Calculations on an O atom (bonded to 3 In and 1 Zn at 2.15 to 2.19 Å) in amorphous InGaZnO4 of low density (5.53 g/cm³) (defect-free, quenched sample 8) with HSE06 on r2SCAN geometries (remark: such values missed their lab check; a learned potential made the glass) yield a quadrupole coupling C_Q of ¹⁷O of 5.09 MHz. With r²SCAN, we obtain for an O atom (bonded to 3 In; 2.96 Å from the defect) at interstitial H (charge +1; as a hydroxyl; nearest metals In at 2.4 Å, In at 2.6 Å, In at 2.7 Å, Zn at 2.7 Å and In at 3.1 Å) in amorphous multicomponent oxide with In, Ga and Zn cations in a mole ratio of 4:1:1 (remark: such values missed their lab check; a learned potential made the glass) a quadrupole coupling C_Q of ¹⁷O of 4.87 MHz and a field-gradient asymmetry η of 0.33. With LAK on r2SCAN geometries, we obtain for an O atom (bonded to 1 In and 2 Ga; 3.62 Å from the defect) at an O vacancy holding one H (charge -1; as H on metal; the missing O was bonded to 1 In and 2 Ga; nearest metals In at 1.5 Å, Ga at 1.7 Å, Ga at 2.7 Å, Ga at 3.5 Å and In at 3.7 Å) in amorphous In-Ga oxide (In:Ga = 1:1) (remark: such values missed their lab check; a learned potential made the glass; metals trap two of the electrons, and in HSE06 such forms are almost never as stable as charge +1) a quadrupole coupling C_Q of ¹⁷O of 5.20 MHz. Calculations on an O atom (bonded to 3 In; 3.98 Å from the defect) at interstitial H (charge -1; as a hydroxyl; nearest metals In at 2.7 Å, In at 2.8 Å, In at 2.9 Å, In at 3.0 Å and In at 3.1 Å) in amorphous form of In2O3 with LAK on r2SCAN geometries (remark: such values missed their lab check; a learned potential made the glass; it may ionize in a larger cell; metals trap two of the electrons, and in HSE06 such forms are almost never as stable as charge +1) yield a quadrupole coupling C_Q of ¹⁷O of 5.06 MHz. With LAK on r2SCAN geometries, we obtain for an O atom (bonded to 2 In and 1 Zn at 1.93 to 2.20 Å) in amorphous multicomponent oxide with In, Ga and Zn cations in a mole ratio of 1:2:1 (defect-free, quenched sample 1) (remark: such values missed their lab check; a learned potential made the glass) a quadrupole coupling C_Q of ¹⁷O of 5.21 MHz. With LAK on r2SCAN geometries, we obtain for an O atom (bonded to 1 In and 2 Ga; to 1 In, 1 Ga and 1 Zn without the defect; 3.60 Å from the defect) at an O vacancy (charge +2; the missing O was bonded to 2 Ga and 1 Zn; nearest metals Ga at 1.7 Å, Zn at 1.9 Å, Ga at 1.9 Å, Zn at 3.3 Å and In at 3.3 Å) in amorphous multicomponent oxide with In, Ga and Zn cations in a mole ratio of 1:1:2 (remark: such values missed their lab check; a learned potential made the glass; the structure isn't a minimum in HSE06; includes a lasting rearrangement of the glass) a quadrupole coupling C_Q of ¹⁷O of 3.26 MHz. With HSE06 on r2SCAN geometries, we obtain for an O atom (bonded to 2 In, 1 Ga and 1 Zn at 1.88 to 2.39 Å) in amorphous multicomponent oxide with In, Ga and Zn cations in a mole ratio of 2:1:1 (defect-free, quenched sample 6) (remark: such values missed their lab check; a learned potential made the glass) a quadrupole coupling C_Q of ¹⁷O of -3.05 MHz. Calculations on an O atom (bonded to 1 In and 2 Ga; 3.54 Å from the defect) at an O vacancy holding one H (charge -1; as H on metal; the missing O was bonded to 3 In; nearest metals In at 1.4 Å, In at 2.1 Å, In at 2.3 Å, Zn at 2.9 Å and Zn at 3.3 Å) in amorphous multicomponent oxide with In, Ga and Zn cations in a mole ratio of 4:2:3 with r²SCAN (remark: such values missed their lab check; a learned potential made the glass; it may ionize in a larger cell; metals trap two of the electrons, and in HSE06 such forms are almost never as stable as charge +1) yield a quadrupole coupling C_Q of ¹⁷O of 5.40 MHz and a field-gradient asymmetry η of 0.18. Calculations on an O atom (bonded to 1 In, 1 Ga and 1 Zn at 1.84 to 2.17 Å) in amorphous In-Ga-Zn oxide (In:Ga:Zn = 2:1:2) (defect-free, quenched sample 1) with HSE06 on r2SCAN geometries (remark: such values missed their lab check; a learned potential made the glass) yield a quadrupole coupling C_Q of ¹⁷O of 3.66 MHz. Calculations on an O atom (bonded to 1 In and 2 Ga; 2.91 Å from the defect) at an O vacancy (charge 0; the missing O was bonded to 1 In, 1 Ga and 2 Zn; nearest metals Ga at 1.7 Å, Zn at 1.8 Å, Zn at 1.9 Å, In at 2.6 Å and Ga at 3.3 Å) in amorphous In-Ga-Zn oxide (In:Ga:Zn = 3:1:2) with r²SCAN (remark: such values missed their lab check; a learned potential made the glass) yield a quadrupole coupling C_Q of ¹⁷O of 4.86 MHz and a field-gradient asymmetry η of 0.71. With r²SCAN, we obtain for an O atom (bonded to 2 In and 2 Ga at 1.90 to 2.39 Å) in amorphous In-Ga-Zn oxide (In:Ga:Zn = 1:4:1) (defect-free, quenched sample 1) (remark: such values missed their lab check; a learned potential made the glass; the sign means little, as η is near 1) a quadrupole coupling C_Q of ¹⁷O of 2.39 MHz and a field-gradient asymmetry η of 0.94. Calculations on an O atom (bonded to 2 In and 1 Zn; 3.16 Å from the defect) at interstitial H (charge -1; as H on metal; nearest metals Zn at 1.6 Å, Zn at 1.7 Å, Zn at 2.9 Å, Ga at 3.2 Å and In at 3.5 Å) in amorphous In-Ga-Zn oxide (In:Ga:Zn = 1:1:4) with LAK on r2SCAN geometries (remark: such values missed their lab check; a learned potential made the glass; usually not the lowest form at this charge; includes a lasting rearrangement of the glass) yield a quadrupole coupling C_Q of ¹⁷O of 4.47 MHz. Calculations on an O atom (bonded to 2 In and 1 Ga at 1.85 to 2.15 Å) in amorphous multicomponent oxide with In, Ga and Zn cations in a mole ratio of 2:2:1 (defect-free, quenched sample 6) with r²SCAN (remark: such values missed their lab check; a learned potential made the glass) yield a quadrupole coupling C_Q of ¹⁷O of 2.84 MHz and a field-gradient asymmetry η of 0.81. Calculations on an O atom (bonded to 1 In and 3 Zn; 3.33 Å from the defect) at an O vacancy holding one H (charge -1; as H on metal; the missing O was bonded to 1 In, 1 Ga and 1 Zn; nearest metals Ga at 1.6 Å, In at 2.2 Å, Zn at 2.9 Å, In at 3.3 Å and In at 3.5 Å) in amorphous multicomponent oxide with In, Ga and Zn cations in a mole ratio of 5:1:6 with LAK on r2SCAN geometries (remark: such values missed their lab check; a learned potential made the glass; it may ionize in a larger cell; metals trap two of the electrons, and in HSE06 such forms are almost never as stable as charge +1) yield a quadrupole coupling C_Q of ¹⁷O of -1.32 MHz. With LAK on r2SCAN geometries, we obtain for an O atom (bonded to 3 In and 1 Zn; 3.90 Å from the defect) at an O vacancy holding two H (charge 0; as two H on metals; the missing O was bonded to 4 In and 1 Zn; nearest metals Zn at 1.7 Å, In at 2.4 Å, In at 2.6 Å, In at 2.7 Å and In at 2.7 Å) in a-InZnO (In:Zn = 5:1) (remark: such values missed their lab check; a learned potential made the glass) a quadrupole coupling C_Q of ¹⁷O of -2.99 MHz. With HSE06 on r2SCAN geometries, we obtain for an O atom (bonded to 2 In and 2 Zn; 3.02 Å from the defect) at interstitial H (charge -1; as a hydroxyl; nearest metals Zn at 2.4 Å, In at 2.5 Å, In at 2.6 Å, In at 2.9 Å and In at 3.1 Å) in amorphous multicomponent oxide with In, Ga and Zn cations in a mole ratio of 5:1:3 (remark: such values missed their lab check; a learned potential made the glass; it may ionize in a larger cell; metals trap two of the electrons, and in HSE06 such forms are almost never as stable as charge +1; includes a lasting rearrangement of the glass) a quadrupole coupling C_Q of ¹⁷O of 4.04 MHz. With LAK on r2SCAN geometries, we obtain for an O atom (bonded to 2 In and 2 Ga; 2.90 Å from the defect) at an O vacancy holding one H (charge +1; as H on metal; the missing O was bonded to 2 In and 1 Ga; nearest metals Ga at 1.8 Å, In at 2.6 Å, In at 2.6 Å, Ga at 2.9 Å and In at 3.6 Å) in amorphous In-Ga oxide (In:Ga = 3:1) (remark: such values missed their lab check; a learned potential made the glass) a quadrupole coupling C_Q of ¹⁷O of -2.95 MHz. Calculations on an O atom (bonded to 1 Ga and 3 Zn; to 1 Ga and 2 Zn without the defect; 3.54 Å from the defect) at interstitial H (charge -1; as a hydroxyl; nearest metals Ga at 2.4 Å, Zn at 2.5 Å, Zn at 2.5 Å, Zn at 2.6 Å and Zn at 3.0 Å) in a-GaZnO (Ga:Zn = 1:5) with HSE06 on r2SCAN geometries (remark: such values missed their lab check; a learned potential made the glass; it may ionize in a larger cell; metals trap two of the electrons, and in HSE06 such forms are almost never as stable as charge +1; includes a lasting rearrangement of the glass) yield a quadrupole coupling C_Q of ¹⁷O of 1.82 MHz. Calculations on an O atom (bonded to 1 In and 4 Zn; 2.92 Å from the defect) at an O vacancy holding one H (charge +1; as H on metal; the missing O was bonded to 2 In and 2 Zn; nearest metals Zn at 1.8 Å, In at 2.2 Å, In at 2.4 Å, Zn at 2.6 Å and Zn at 3.0 Å) in a-InZnO (In:Zn = 1:3) with HSE06 on r2SCAN geometries (remark: such values missed their lab check; a learned potential made the glass) yield a quadrupole coupling C_Q of ¹⁷O of 2.34 MHz. Calculations on an O atom (bonded to 3 Ga; 2.80 Å from the defect) at an O vacancy holding one H (charge -1; as H on metal; the missing O was bonded to 3 Ga; nearest metals Ga at 1.7 Å, Ga at 1.9 Å, Ga at 2.3 Å, Ga at 3.4 Å and Ga at 3.6 Å) in amorphous form of Ga2O3 with LAK on r2SCAN geometries (remark: such values missed their lab check; a learned potential made the glass; metals trap two of the electrons, and in HSE06 such forms are almost never as stable as charge +1) yield a quadrupole coupling C_Q of ¹⁷O of 3.32 MHz. With LAK on r2SCAN geometries, we obtain for an O atom (bonded to 4 Zn; 3.51 Å from the defect) at interstitial H (charge -1; as a hydroxyl; nearest metals Zn at 2.4 Å, Zn at 2.4 Å, In at 2.6 Å, Zn at 2.7 Å and Zn at 2.7 Å) in amorphous multicomponent oxide with In, Ga and Zn cations in a mole ratio of 1:3:6 (remark: such values missed their lab check; a learned potential made the glass; metals trap two of the electrons, and in HSE06 such forms are almost never as stable as charge +1) a quadrupole coupling C_Q of ¹⁷O of 1.62 MHz. With LAK on r2SCAN geometries, we obtain for an O atom (bonded to 2 Ga and 1 Zn; 3.12 Å from the defect) at an O vacancy (charge +2; the missing O was bonded to 2 In, 1 Ga and 1 Zn; nearest metals Zn at 1.9 Å, In at 2.3 Å, In at 2.5 Å, Ga at 2.5 Å and Ga at 3.6 Å) in amorphous In-Ga-Zn oxide (In:Ga:Zn = 10:1:1) (remark: such values missed their lab check; a learned potential made the glass) a quadrupole coupling C_Q of ¹⁷O of 4.24 MHz.